First-principles data

Q: What does HISS give for Fe₆Co (0001) (space group R-3m) (5.7 Å film) (remark: doubtful: the cells may be in different spin or electronic states, so their differences needn't come from the stated change)?
A: The density of states within about 0.2 eV of the Fermi level is 0.258 states/eV per atom, the spin polarisation near the Fermi level is -18.85 % and the largest spin moment on one atom is 3.288 μB.